DFT results

B2GP-PLYP-D3(BJ)//ωB97X-D3(BJ) gives non-resonant production of the La⁺/Cl⁻ ion pair by electron impact on gaseous LaCl (remark: not checked against measurements; a ground state's spin is unsure; an atom's spin-orbit lowering may be too small) a thermodynamic threshold energy at 0 K of 7.25 eV.

r²SCAN+rVV10 gives the reaction Zn-O + H2O → Zn-OH + H-O of one molecule with one Zn-O bond in amorphous InGaZnO4 (at one 2.05 Å bond picked for a low transition state, with the attacked Zn bonded to 4 O, and the leaving O to 2 Ga and 2 Zn at angles of 99°, 113° and 126° to the bond, before the molecule comes) (remark: a learned potential made the glass) an atoms-in-molecules (AIM) charge on the Zn undergoing attack of 1.31 e and a Bader effective charge of the departing O atom of -1.29 e.

r²SCAN+rVV10 gives the reaction MoO2Cl2 → MoO2Cl* + Cl* (dissociative adsorption) on unpassivated Cu(110) surface (1.08 nm² slab cell) (remark: not checked against measurements; a structure isn't fully relaxed) an energy of reaction from isolated reactants to product, at the best site identified of -3.12 eV.

r2SCAN meta-GGA predicts that the point defect Ni_B in zirconium diboride (P6/mmm) has a partial charge on nickel from Bader analysis of -0.97 e, a μ(Ni) of 0.0 Bohr magnetons, a relaxation volume of 8.6 Å^3 and a minimum Ni-B distance of 1.95 Å.

RPBE on r²SCAN+rVV10 geometries gives one indium atom on an unsupported 1T-ZrS2 monolayer with two sulfur vacancies, one on each side, at the closest possible distance (remark: not checked against measurements; the empty opening is metastable; assumes that the spin changes freely) a through-sheet diffusion barrier from where the atom lands of 1.52 eV.

ωB97M-V/SMD//B3LYP-D4 with no outer waters gives the complexation equilibrium [CoCl4(H2O)2]⁻(aq) + Cl⁻(aq) ⇌ [CoCl5(H2O)]²⁻(aq) + H2O (remark: this method missed its lab check; the method's mean absolute error on like measurements is 8.1 log units; a closed shell was kept, though an open one is lower; a structure keeps a stray imaginary mode; a species may have a lower form) a log stability constant (log₁₀ K) at 25 °C of -1.3 and a ΔrG° at 25 °C of 7.5 kJ mol⁻¹.

r²SCAN-D4//ωB97X-D3(BJ) gives the gas-phase DEA reaction NiPr + e⁻ → (CH3)2CN⁻ + H (parent molecule: isopropylnitrene) (remark: not checked against measurements) a thermodynamic threshold energy at 0 K of 0.81 eV.

PBEsol ΔSCF on r²SCAN+rVV10 geometries predicts that a C atom (bonded to H and 2 C, and to Ir of the surface; C-C 1.50 to 1.52 Å, C-surface Ir 2.10 Å; one of 2 alike) of intact adsorbed RuCp2 on uncovered (111) face of iridium (at a coverage of 0.98/nm²) (remark: not checked against measurements; partly dissociated, with a bond stretched by over 18%; at best metastable, as a reacted form is lower) has a C 1s XPS chemical shift vs. C bonded to H, 2 C and Ru in RuCp2 vapor with the work function of the adsorbate-free surface added of -0.82 eV.

r²SCAN on HSE06 geometries gives Mn on Zn's site in wurtzite ZnO (P63mc) (charge +2, spin 3/2, about Cs symmetry, nucleus: Zn with 4 O at 1.94 to 2.13 Å, 3.28 Å from the atom with the most spin, mean of 3 alike) (remark: the isotropic part lacks core polarization) a ⁶⁷Zn Fermi contact parameter a of 2.66 MHz and an axial component (A∥ − A_iso)/2 of the ⁶⁷Zn hyperfine tensor of 0.22 MHz.

transition-state theory on r²SCAN+rVV10 gives the reaction Mo(CO)6 → Mo(CO)5* + CO* at a full inhibitor layer of butyltrihydroxysilane (bound by Si(nBu)(OH)3 → SiC4H11O3* + ½ H2; 5.4 per nm²), less one molecule per cell, on clean (110) facet of W (surface cell area 1.48 nm², p = 10 Pa) (remark: not checked against measurements; from a constrained structure, not a true saddle; other bonds change too; the inhibitors move aside, over an unknown barrier; the product can fall back, so it assumes a further step that takes 1 s; the reference layer relaxed to a lower form; with estimated vibrations) a log10(net TOF / s⁻¹) at 150 °C, without competing reactions of -19.0, a log10(net TOF / s⁻¹) at 250 °C, without competing reactions of -18.3 and a log10(net TOF / s⁻¹) at 350 °C, without competing reactions of -17.9.

a collision-limit estimate on PBE0-D3(BJ) gives the gas-phase reaction Si(vinyl)4 → Si(vinyl)3 + vinyl (remark: not checked against measurements) a maximum possible log10 k∞ at 200 °C, k∞ in s⁻¹ of -22.0, a maximum possible log10 k∞ at 300 °C, k∞ in s⁻¹ of -14.8 and a maximum possible log10 k∞ at 400 °C, k∞ in s⁻¹ of -9.7.

rev-vdW-DF2 gives interstitial chlorine just below the silicon-terminated (111) surface of CoSi2 (energetically most favourable site 2.58–5.16 Å into the slab, at 2.0 Cl atoms per square nanometre) (remark: a whole plane shifted sideways, so it may depend on the slab's size) a maximum displacement of the host atoms of 0.90 Å and an energy penalty for host lattice deformation of 3.95 eV.

PBE0-D3(BJ) gives the gas-phase reaction Cr(acnac)3 → Cr(acnac)2 + acnac (acnac: 4-methylamino-3-penten-2-onato) a reactant Cr-N distance to the leaving group of 2.051 Å, a reactant Cr-O distance to the leaving group of 1.959 Å, a total Wiberg-Mayer bond index to the leaving ligand of 0.81, a Bader fragment charge of the leaving ligand before dissociation of -0.63 e and an electronic dissociation energy to unrelaxed fragments of 490 kJ mol⁻¹.

ωB97X-D3(BJ) predicts that gaseous GeH2⁺ (doublet, in loosely held pieces, cation of: germylene) has a shortest Ge–H distance of 2.189 Å and a hydrogen–germanium–hydrogen angle of 20 degrees.

r²SCAN with semicore states gives an In atom (bonded to 6 O at 2.12 to 2.35 Å) in In-Zn-O in the amorphous phase (In:Zn at. ratio 1:1) (quenched, defect-free, sample ID 2) (remark: such values missed their lab check, which had only other elements; a learned potential made the glass) a ¹¹⁵In NQCC (C_Q) of 255 MHz.

r²SCAN+rVV10 gives EtOH adsorbed on bare β-Si3N4(0001) (adsorbed as the whole molecule, 0.67 per square nanometre) (remark: not checked against measurements; the surface is metastable, as it has a lower form; at best metastable, as a reacted form is lower in r2SCAN+rVV10) a ΔE_ads (negative means binding) of -0.50 eV.

r2SCAN meta-GGA gives F in an interstitial site of the Σ3 (112)[1-10] symmetrical tilt boundary in CsCl-structured RuAl (solute in its most stable interstitial site, area per solute 0.87 nm²) (remark: not checked against measurements; the host has moments that may be an artifact) a segregation energy from the RuAl lattice interior, interstitial reference site (negative = stable segregation) of -1.40 eV.

RPBE-D3//r²SCAN+rVV10 gives aniline adsorbed on bare Si0.5Ge0.5(100), with buckled dimers (p(2×2)) (adsorbed as the whole molecule, 0.82 per square nanometre) (remark: the same calculation in r2SCAN+rVV10 missed its lab check; one random arrangement of the alloy) a ΔE_ads (negative means binding) of -1.25 eV.

RPBE//r²SCAN+rVV10 predicts that the reaction O(surface) + Cl2(g) → 2 Cl(surface) + 1/2 O2(g) on a-TiO2(101) (a = anatase), initially bare, with 1.7 O per nm² each replaced by 2 Cl (lateral cell area of 1.16 nm²) (remark: not checked against measurements) has a mean ΔE_rxn from zero up to this coverage of 0.19 eV.

r²SCAN+rVV10//rev-vdW-DF2 gives CH3C(CH)(CH3)NH2(a) → CH3C(C)(CH3)NH2(a) + H(a) on the Mo(110) facet (remark: not checked against measurements) a reaction energy for separately adsorbed reactants and products of -0.64 eV.

r2SCAN meta-GGA gives an In atom (bonded to 6 O at 2.05 to 2.49 Å) in amorphous oxide with a metal composition of In:Ga:Zn = 1:2:1 (quenched, defect-free, sample ID 4) (remark: such values missed their lab check, which had only other elements; a learned potential made the glass) a ¹¹⁵In NQCC (C_Q) of 205 MHz and an asymmetry parameter η of the electric field gradient tensor of 0.26.

r²SCAN+rVV10//rev-vdW-DF2 predicts that CH2NH(a) → CH2N(a) + H(a) on the Pt(111) facet (remark: not checked against measurements) has a reaction energy for separately adsorbed reactants and products of 0.01 eV.

HSE06 hybrid DFT gives extra H atom at an interstitial site near the amorphous Al2O3/amorphous InGaZnO4 interface (4.5 Å deep in the amorphous InGaZnO4 measured from interface #1, number of bonds: 1 to O for charge +1 e, 1 to Ga for charge -1 e) (remark: one site in one model; one charge is only metastable; the glass itself may hold the carrier; its depth differs with its charge; this method missed its lab check; includes rebonding) a mass-weighted displacement ΔQ between charge states +1 and -1 of 17.1 amu^½ Å.

r2SCAN meta-GGA gives Mn at the (10-11)[1-210] symmetric tilt grain boundary in hcp Ru (replacing Ru, 7.6 solute atoms per nm²) (remark: the functionals differ on the solute's moment) a Mn dopant magnetic moment of 2.95 Bohr magnetons.

B2GP-PLYP-D3(BJ)//ωB97X-D3(BJ) gives the dissociation of RuH(PF3) into Ru(PF3) and H in the gas phase (remark: not checked against measurements) a dissociation energy at 0 K of 2.77 eV.

optB88-vdW//rev-vdW-DF2 predicts that the dissociation step *CCC → *C2 + *C on the (111) facet of Al3Sc terminated by both Al and Sc (remark: the same calculation in rev-vdW-DF2 missed its lab check) has an activation barrier relative to the adsorbed reactant of 1.08 eV.

DFT (PBEsol) predicts that Pca2_1 Hf0.5Zr0.5O2:Nb with 12.5% Nb and 3.12% charge-compensating vacancies, both on the cation sublattice (0 GPa, one Zr14Hf13Nb4O64 quasirandom supercell, spatially uniform +P to −P switching, tetragonal pathway) (remark: not checked against measurements; the band's highest image may be no saddle; the tetragonal structure is no minimum here, so the path may pass by others) has a polarization switching barrier of 55.5 meV per formula unit.

r²SCAN with semicore states predicts that a Ga atom (bonded to 4 O at 1.81 to 1.89 Å) (the 2nd highest in coupling of 3 such) in In-Ga-O in the amorphous phase (In:Ga at. ratio 1:2) (quenched, defect-free, sample ID 2) (remark: such values missed their lab check; a learned potential made the glass) has a ⁷¹Ga quadrupole coupling constant (C_Q) of -17.0 MHz.

r²SCAN+rVV10 predicts that ZrCp2Cl2 adsorbed on hydroxylated α-Al2O3(0001), with 15.3 bridging OH per nm² (adsorbed as the whole molecule, 0.73 per square nanometre) (remark: not checked against measurements) has a ΔE_ads (negative means binding) of -1.02 eV.

rev-vdW-DF2 predicts that Ti(N(CH3)2)2(NH2)Cl adsorbed on N/Ti-terminated TiN(100) has a d(Ti_ads–N_surf), shortest of 1.93 Å, a nearest-neighbour distance from adsorbate Ti to surface Ti of 2.94 Å, a d(N_ads–Ti_surf), shortest of 2.21 Å, a d(Cl_ads–Ti_surf), shortest of 2.58 Å, a longest titanium-nitrogen bond length in the adsorbate of 2.19 Å and a longest carbon-nitrogen bond length in the adsorbate of 1.48 Å.

HSE06 ΔSCF gives an In atom (bonded to 6 O at 2.09 to 2.38 Å; 6.5 Å into the amorphous InGa3Zn2O8 from the interface) in a stack of amorphous Al2O3/amorphous InGa3Zn2O8 heterostructure (remark: atoms' shifts narrowly missed their lab check; one small model of the interface) an In 3d chemical shift from the average binding energy in the bulk-like region of the amorphous InGa3Zn2O8 of 0.36 eV.

r²SCAN+rVV10 gives interstitial Co inside the layer in free-standing monolayer 2H-MoTe2 a thermodynamically stable charge state with the Fermi level at mid-gap of 0.00 e.